Computed values

At the scalar-relativistic r²SCAN level, the Mo–Os pair (neutral atoms, isolated) (lowest electronic state found, classical scattering, repulsive part of the potential, Mo projectile on a stationary Os target, lab-frame energy) (remark: not checked against measurements) shows a nuclear stopping cross section at 150 eV of 317 eV Å², a nuclear stopping cross section at 451 eV of 653 eV Å², a nuclear stopping cross section at 1504 eV of 1310 eV Å² and a nuclear stopping cross section at 4513 eV of 2200 eV Å².